Computed values

| formula | symmetry | system | method | γ_surf [J m⁻²] |
|---|---|---|---|---|
| orthorhombic Pd5Fe3 | Cmmm | (221) surface | DFT (r2SCAN) | 1.63 |